Simulation summary

Ag₂Y₃La [No. 123], +1.2% strain applied along the [110] axis by DFT (PBEsol) => electronic DOS in a window of about ±0.2 eV centered on the Fermi energy 1.143 states/eV per atom, E(ε) − E(0) 0.775 meV atom⁻¹, applied uniaxial stress (σ > 0 for tension) 0.766 GPa
wurtzite AlN [No. 186], shear strain of +4.5% between the [1-100] and [11-20] directions by PBEsol+D3(BJ) => electron effective mass m* 0.30 m_0
Au₅Mn [No. 65] by r2SCAN meta-GGA => magnetic moment 0.76 μB/atom
TiPt2S2Se4 [P-3m1], +2% biaxial strain in the (0001) plane by rev-vdW-DF2 => average volume per atom 20.9 Å3/atom
NbLu₂LiO₆ [No. 14], +1.6% biaxial (010) strain at constant perpendicular cell length by HSE06 hybrid DFT => calculated energy gap 5.18 eV
Sr2Cr2O5 [Pmmm], spins alternating (001) planes by r2SCAN meta-GGA (remark: doubtful: the run may have ended in a false, metastable or unconverged electronic or spin state) => energy referenced to the state obtained from a ferromagnetic (FM) initial guess -100.2 meV per Cr atom
CaB₂O₃F₂ [No. 157] by DFT (PBEsol) => hole conductivity effective mass (directional harmonic mean) 1.661 m_0, C11 234.4 GPa, C12 76.62 GPa, C13 6.95 GPa, C33 125.3 GPa
Ca5Au2 [C2/c], -2.4% uniaxial strain along [010] by r2SCAN meta-GGA => largest Au–ligand distance in the first coordination shell 3.648 Å, ⟨ε_⊥⟩ 0.812 %
LiMnAu2 [Fm-3m], spins parallel by DFT (PBEsol) => average volume per atom 15.0 Å3/atom
epsilon-Co [No. 213], (110) in-plane biaxial strain of -3% by r2SCAN meta-GGA => magnetic moment 1.79 μB/atom [measured: unstrained Co (P63/mmc): saturation moment per atom 1.7 μB (0 K)]
GaB₃N₂P₂, two-dimensional structure, uniaxially strained in-plane by +1%, normal to a shortest lattice vector by GFN1-xTB (tight binding) => E(ε) − E(0) 0.959 meV atom⁻¹, uniaxial stress (tension positive) 1.469 N/m
ZnPb₅STe₅ [No. 156] by DFT (PBEsol) => formation enthalpy -0.19 eV atom⁻¹
Zn4S2SeTe [I-42m] by PET-MAD-S 1.6 (machine-learned potential) => minimum optical phonon frequency ω_min at the Γ point (imaginary modes negative) 79.73 cm⁻¹
GaPtTiLi [No. 215] by TM => formation enthalpy -0.55 eV atom⁻¹
Ba2OsN2 [I4/mmm] by DFT (PBEsol) => G_Hill 26.33 GPa, modulus of elasticity (Hill average) 69.64 GPa, C11 97.71 GPa, C12 49.26 GPa, C13 41.65 GPa, C33 130.9 GPa
Ru₂MnMg [No. 166] by HSE06 hybrid DFT (remark: doubtful) => average volume per atom 14.4 Å3/atom
IrMn₃Hf₂ [No. 166], up-up-down spin configuration by DFT (PBEsol) => calculated energy gap 0.00 eV
Ge2Si7C3 [Cm] by DFT (PBEsol) => formation enthalpy 0.26 eV atom⁻¹
Rh4AuMg3 [I41/amd], at 2.5 GPa by PET-OMAD-S (machine-learned potential) => average volume per atom 14.5 Å3/atom
Cs2GeClBr3 [Immm] by SCAN+rVV10 => average volume per atom 36.4 Å3/atom
C3H9In [P42/n], at 1.5 GPa by rVV10 (remark: without LO-TO splitting) => top zone-centre optical mode 3104 cm⁻¹
Pt₂La₃CaSi₂ [No. 6] by r2SCAN meta-GGA => a 5.596 Å, cell parameter along the b axis 4.387 Å, c-axis lattice parameter 8.504 Å, density ρ 7.343 g/cm³, mean distance to the closest neighbouring atom 2.738 Å
NbTaC₂ [No. 187], P = 5 GPa by DFT (PBEsol) => electronic DOS in a window of about ±0.2 eV centered on the Fermi energy 0.402 states/eV per atom, ⟨v_F⟩ 4.448 10⁵ m/s
InBrI2 [P-1], at 4 GPa by evGW@r²SCAN => calculated energy gap 2.47 eV
AuSbS₂ [No. 62] by r²SCAN+D3(BJ) => formation enthalpy -0.13 eV atom⁻¹
PtRhFeV [No. 47] by LAK (remark: doubtful) => electronic DOS in a window of about ±0.2 eV centered on the Fermi energy 0.519 states/eV per atom, ⟨v_F⟩ 3.853 10⁵ m/s, spin polarisation near the Fermi level -67.83 %, maximum local spin moment 3.335 Bohr magnetons
W₄VGe₃ [No. 140], (001) in-plane biaxial strain of +1.5% by SevenNet-0 (machine-learned potential) => E(ε) − E(0) 5.838 meV atom⁻¹, average in-plane stress (σ_xx + σ_yy)/2 (tensile > 0) 4.206 GPa
Na₂O [No. 136] by r2SCAN meta-GGA => electron effective mass m* 0.34 m_0
TiCr2AlC2 [P63/mmc] by DFT (PBEsol) => formation enthalpy -0.46 eV atom⁻¹
Mn₄V₃Si [No. 166] by PET-OMat-S (machine-learned potential) => formation enthalpy -0.44 eV atom⁻¹
ReCs₂F₆ [No. 164] by SevenNet-0+D3(BJ) (machine-learned potential) => C44 9.50 GPa, ν_VRH 0.319, longitudinal wave speed c_L in a polycrystal 2.614 km/s, polycrystalline transverse sound velocity 1.348 km/s, elastic Debye temperature θ_D 168.2 K
Pt3Al5 [Cmmm] by SevenNet-l3i5 (machine-learned potential) => formation enthalpy -0.83 eV atom⁻¹